According to DFT-r2SCAN, Co9Sn4Ge7 (R-3m) has a net spin moment of 0.00 μ_B/atom.
According to revTPSS, TaPt9Pb2 (P-3m1) has a net spin moment of 0.00 μ_B/atom.
At the DFT-r2SCAN level, LaYGe2O7 (Imma) shows a net spin moment of 0.00 μ_B/atom.
According to r2SCAN+rVV10, romarchite (SnO) has a net spin moment of 0.00 μ_B/atom.
According to vdW-DF-cx, Sb(SeO3)F3 (P-3) has a net spin moment of 0.00 μ_B/atom.
According to HSEsol, Mg3ZnS4 (I-42m) has a net spin moment of 0.00 μ_B/atom.
At the DFT-r2SCAN level, Hf3Pb2B4 (P-6m2) shows a net spin moment of 0.00 μ_B/atom.
According to DFT-r2SCAN, Ac4CdP4Te (P3m1) has a net spin moment of 0.00 μ_B/atom.
At the DFT-r2SCAN level, ZrNiGe half-Heusler shows a net spin moment of 0.00 μ_B/atom.
At the DFT-r2SCAN level, CsTa2WTeSe3S2 (Amm2) shows a net spin moment of 0.00 μ_B/atom.
At the r2SCAN+rVV10 level, InSeF (C2/m) shows a net spin moment of 0.00 μ_B/atom.
According to B3LYP, PtSn12Ge11O48 (Cmmm) has a net spin moment of 0.00 μ_B/atom.
At the r2SCAN+rVV10 level, ThRu2P2 (Pnma) shows a net spin moment of 0.00 μ_B/atom.
According to DFT-HSE06, In7Ga16ReN24 (Pm) (remark: the magnetic order is undecided) has a net spin moment of 0.01 μ_B/atom.
According to r2SCAN+rVV10, RaSe3S4 (P3) has a net spin moment of 0.00 μ_B/atom.
According to DFT-r2SCAN, SrV2O4 (Pmmn) has a net spin moment of 0.00 μ_B/atom.
According to r2SCAN+rVV10, PtSn2Se2 (Pca2_1) has a net spin moment of 0.00 μ_B/atom.
At the DFT-r2SCAN level, Hf2N2Te (P4_2/mmc) shows a net spin moment of 0.00 μ_B/atom.
At the DFT-r2SCAN level, Co2Ni3P3 (I-4m2) shows a net spin moment of 0.00 μ_B/atom.
According to r2SCAN+U, spinel MnFe2O4 (Fd-3m) has a net spin moment of 0.71 μ_B/atom. In experiments on MnFe2O4 (Fd-3m), the saturation moment per atom is 0.714 μB (spinel).
According to DFT-r2SCAN, Ti3SnN2 (P6_3/mmc) has a net spin moment of 0.00 μ_B/atom.
At the DFT-r2SCAN level, HfNbB4 (Cmcm) shows a net spin moment of 0.00 μ_B/atom.
At the r2SCAN+rVV10 level, Gd4Si3 (I-43d) (remark: the magnetic order is undecided) shows a net spin moment of 0.00 μ_B/atom.
At the r2SCAN+rVV10 level, TcTeS (F-43m) shows a net spin moment of 0.00 μ_B/atom.